Crystal & System & Method & Remark & Result \\
\hline
amorphous-phase InGaZnO4 & O atom (bonded to 1 In, 1 Ga and 1 Zn; 3.49 Å from the defect) at interstitial H (charge -1; as H on metal; nearest metals Zn at 1.7 Å, Zn at 1.7 Å, Zn at 2.6 Å, Zn at 2.8 Å and Zn at 3.3 Å) & r2SCAN & such values missed their lab check; a learned potential made the glass; usually not the lowest form at this charge; includes a lasting rearrangement of the glass & C_Q(¹⁷O) 4.91 MHz; asymmetry parameter η of the electric field gradient tensor 0.67 \\
gallium zinc oxide (amorphous, 1 Ga per 1 Zn) & O atom (bonded to 1 Ga and 3 Zn; 3.82 Å from the defect) at an O vacancy holding one H (charge -1; as H on metal; the missing O was bonded to 2 Ga and 2 Zn; nearest metals Ga at 1.5 Å, Ga at 1.6 Å, Zn at 1.9 Å, Zn at 2.4 Å and Zn at 2.9 Å) & r2SCAN & such values missed their lab check; a learned potential made the glass; metals trap two of the electrons, and in HSE06 such forms are almost never as stable as charge +1 & C_Q(¹⁷O) -3.74 MHz; asymmetry parameter η of the electric field gradient tensor 0.45 \\
amorphous In-Ga-Zn oxide (In:Ga:Zn = 5:1:6) & O atom (bonded to 1 In and 3 Zn; to 3 Zn without the defect; 3.70 Å from the defect) at interstitial H (charge +1; as a hydroxyl; nearest metals Zn at 2.5 Å, In at 2.6 Å, In at 2.7 Å, In at 3.1 Å and Ga at 3.2 Å) & r2SCAN & such values missed their lab check; a learned potential made the glass & C_Q(¹⁷O) 2.02 MHz; asymmetry parameter η of the electric field gradient tensor 0.26 \\
amorphous In-Ga-Zn oxide (In:Ga:Zn = 2:1:2) & O atom (bonded to 3 In and 1 Ga; 2.86 Å from the defect) at interstitial H (charge +1; as a hydroxyl; nearest metals Ga at 2.3 Å, Ga at 2.3 Å, Zn at 2.7 Å, In at 2.8 Å and Zn at 3.0 Å) & LAK on r²SCAN geometries & such values missed their lab check; a learned potential made the glass & C_Q(¹⁷O) -2.27 MHz \\